Simulation summary

Q: What does the study of adsorption in HSE06+D4 (starting from r2SCAN's structures) give for the (01-12) surface of AlCrO3 (space group R-3) (slab: large)?
A: The ΔE_ads(OH) at the HSE06-D4 level is 1.07 eV.

Q: What does the study of adsorption in HSE06+D4 (starting from r2SCAN's structures) give for the (001) surface of NiMnO3 (space group C2/m)?
A: The ΔE_ads(OH) at the HSE06-D4 level is 0.64 eV.